First-principles data

Br6Hg3Se2Zr [P-3m1, #164] by r2SCAN+rVV10 → average Bader charge of Hg 0.54 e, average Bader charge of Zr 2.27 e, average Bader charge of Se -0.17 e, average Bader charge of Br -0.59 e
AuHfSc [C2/m, #12] by r²SCAN → average Bader charge of Sc 1.54 e, average Bader charge of Hf 0.29 e, average Bader charge of Au -1.84 e